Calculations on strontium thiogallate (I422, #97) with PET-OMat-S (machine-learned potential) yield an E_f of -1.14 eV atom⁻¹.
Calculations on LaHfNbN3(100) (P21/m, #11) (5.6 Å film) with r²SCAN yield a workfunction of 2.64 eV.
With rVV10, we obtain for a two-dimensional crystal of CrSeI (P21/m, #11) (2 layers) an electron affinity of 4.54 eV.
Calculations on neutral Se on the S site (site 4 of 5) in a sheet of Sn4GeS5Se5 (30-atom cell) with HSEsol (remark: doubtful) yield an electron affinity of 5.48 eV.